Simulation summary

Cleavage through a sheet of C on N sites in the (10-10) plane of AlN [P63mc] (wurtzite structure, 1.62 C per nm² or 1 per 4 primitive cells of the plane, neutral cell, cut between atomic planes 1.79 Å apart, with Al and N outermost on both sides) was studied in r2SCAN meta-GGA (remark: not checked against measurements; may depend on the slab's thickness), where its relaxed ΔW_sep per C atom (bulk-to-surface E_seg, negative if embrittling) equals -0.78 eV, its change in relaxed work of separation ΔW_sep/W_sep,0 relative to the pure crystal equals -4.2 % and its relaxed work of separation W_sep (both surfaces combined) equals 4.64 J m-2.